[EAM (force field)] Co₂Pt₃Ni(100) (space group C2/m), t_film = 13.1 Å: surface energy per unit area = 2.32 J/m²
[DFT-LDA] Zn2SSe (space group P3m1), neutral S vacancy (site 2 of 3), 36-atom cell: computed widest gap in the density of states around EF = 1.225 eV, computed ε(lowest unoccupied) − ε(highest occupied) = 1.225 eV
[GGA-PBE] FeB-type LaSi (space group Pnma), (010) surface, 4.0 Å film: surface energy per unit area = 0.87 J/m²
[r²SCAN] TiNbB2 (space group Amm2), neutral Nb vacancy, 28-atom cell: average nearest-neighbor outward relaxation at the defect site = 0.030 Å, maximum host-atom displacement = 0.093 Å
[r²SCAN] scheelite-type AgReO₄(001), t_film = 11.6 Å: ionisation energy = 7.34 eV
[GGA-PBEsol] CuNi (space group P4/mmm): E_f = 0.01 eV/atom
[vdW-DF2] SiP₂ (space group Pbam), nanosheet, 3 monolayers: CBM depth below vacuum = 4.13 eV
[HSE06@PBE] 4H-SnS₂ (space group P6₃mc), nanosheet, 2 monolayers: computed lowest direct bandgap = 2.463 eV [measured: bulk SnS2 (CdI2 type, P-3m1): smallest direct gap = 2.88 eV (single crystal, forbidden direct transitions, optical absorption)]
[PET-OMat-S (machine-learned potential)] CoNiAsP (space group Pmm2) (remark: doubtful: the cell and its end members may not have kept one structure): enthalpy of mixing ΔH_mix from the Pmma end members CoNiAs₂ and CoNiP₂ = 14.53 meV atom⁻¹
[GGA-PBEsol] ordered Ga₀.₂Al₀.₈Sb (space group Cm), Si substitutional on Sb (SiSb) (next to 2 Al and 2 Ga), 1 in every 15 substituted: computed widest gap in the density of states around EF = 0.948 eV, computed ε(lowest unoccupied) − ε(highest occupied) = 0.000 eV [measured: Ga0.2Al0.8Sb (alloy, F-43m): band gap = 1.49 eV (300 K, cast ingot, p-type 8.6e17 to 2.8e18 cm-3, optical)]
[HSE] BaCuF₄(010) (space group Cmc2₁), t_film = 7.1 Å (remark: doubtful): net spin moment = 0.17 μB/atom
[mBJ] In4HfGeSi2O14 (space group Cm): electron effective mass m* = 0.45 m_0
[DFT-LDA] ordered Ge₀.₅Si₀.₅O₂(110) (space group I4₁md), t_film = 4.3 Å: CBM depth below vacuum = 5.87 eV
[GGA-PBE] hexagonal Ta5Si3 (space group P63/mcm), Sc substituting for Ta (8-fold site), 1 in 20: density of states N(E) averaged over approximately EF ± 0.4 eV = 0.652 states/eV per atom
[GGA-PBEsol] HfNbN₂ (space group P3m1), neutral O at an interstitial site (Oᵢ), 36-atom supercell, elemental reference states: ΔEf = -0.05 eV
[GGA-PBEsol] In₆P₃Sb₂As (space group P31m) (remark: doubtful: the k-mesh, or the interpolation on it, may be too coarse): polycrystalline shear modulus in the Voigt-Reuss-Hill approximation = 22.19 GPa, polycrystalline Young's modulus (Hill) = 58.58 GPa, Poisson's ratio (Voigt–Reuss–Hill average) = 0.320, Vickers hardness (empirical model) = 3.350 GPa, aggregate compressional wave velocity VP = 3.978 km s⁻¹, shear sound speed (polycrystalline) = 2.046 km s⁻¹